Simulation summary

Cu2CdSiTe3Se [Cm] | r²SCAN+rVV10 | E_f -0.3 eV/atom
YB3O6 [Ibam] | r2SCAN meta-GGA | E_f -3.0 eV/atom
α-ThC2 (10-1) | r²SCAN+rVV10 | work function Φ 2.3 eV; vs measured: ThC2 (C2/c): work function = 3.5 eV (thermionic emission)
Ba2ZnAs2 [Ibam] | derived from a search for surface states (r²SCAN) | semilocal Eg(surface)/Eg(bulk) 93 %
Zr4SiN2 [Cmcm], O in an interstitial position | DFT (PBEsol) | binding energy of an extra oxygen atom to the host lattice 3.52 eV | relaxation volume of one O interstitial 7.3 Å^3 | net cell magnetic moment change ΔM for one added O atom 0.00 Bohr magnetons
Y2NiIr3 (20-25) [R-3m], spin-paired calculation | r2SCAN meta-GGA | surface energy σ 2.0 J/m²
AlS [R3m], Br in an interstitial position | r²SCAN+rVV10, against HSE06's band edges | donor CTL below the CB minimum 0.16 eV | energy of the defect's acceptor level (E_VBM = 0) 2.05 eV | ionisation energy of the defect's deepest level with respect to the closer band edge 0.16 eV
MgZnSe2 [P-4m2] | r²SCAN+rVV10, without spin-orbit coupling, over all directions | CBM effective mass 0.18 m₀